[r2SCAN] orthorhombic Cu4La3Ge4 (space group Immm), (121) slab (remark: on (121), nearest to Cu): energy barrier for H2 dissociation from the molecularly adsorbed state (r²SCAN) = 0.14 eV, E_TS for H2 dissociation in r2SCAN = -0.01 eV
[PBEsol] LuInO3 (space group R-3): enthalpy of formation = -2.6 eV/atom
[HSE06+D3] tetragonal cadmium thiogallate (space group P-4m2): computed direct band gap = 2.16 eV, theoretical density = 4.06 g/cc, energy relative to the most stable decomposition products = 151 meV/atom; vs observed: CdGa2S4 (defect chalcopyrite, I-4): density = 4.03 g/cm³; CdGa2S4 (thiogallate, I-4): smallest direct gap = 3.25 eV (300 K, forbidden transition, optical)
[RPBE] orthorhombic CuGd (space group Cmcm), (010) slab: energy of nitrogen adsorption with the revised Perdew–Burke–Ernzerhof (RPBE) functional = -1.28 eV